As diffusion along the Σ5 (310)[001] symmetric tilt grain boundary in fcc Cu | RPBE (remark: the same calculation in r2SCAN missed its lab check) | As_Cu–V_Cu pair migration barrier along [001] 0.56 eV | As_Cu–V_Cu pair migration barrier along [1-30] 0.82 eV | activation energy for migration of the As interstitial or interstitialcy along [001] 0.44 eV | activation energy for migration of the As interstitial or interstitialcy along [1-30] 0.74 eV